Calculated properties

Task: estimate the r2SCAN result for Hg5SeTe4 in No. 160.
Answer: lowest optical phonon frequency at Γ (imaginary shown as negative) 15.22 cm⁻¹, isotropic average of the lattice thermal conductivity tensor at 300 K 0.699 W/mK, lattice thermal conductivity perpendicular to the c axis at 300 K 0.749 W/mK and isotopically pure lattice thermal conductivity κ_pure at 300 K, averaged over x, y and z 0.699 W/mK
Measurements on HgTe0.8Se0.2 (alloy, zincblende, F-43m) find a thermal conductivity of 0.66 W/(m K) (polycrystal, 293 K, lattice part).

Task: estimate the r2SCAN result for ZrNbN in No. 129 (lattice fixed to that of NbMoN).
Answer: mean density of states in a window of roughly ±0.2 eV centred on EF 0.665 states/eV per atom, Drude plasma energy ħω_p averaged over directions 5.288 eV, intraband plasma energy for polarisation parallel to the basal plane 5.918 eV, orientation-averaged ρλ product 8.079 10⁻¹⁶ Ω m², in-plane ρλ product 6.732 10⁻¹⁶ Ω m² and ρ × λ parallel to the c axis 13.46 10⁻¹⁶ Ω m²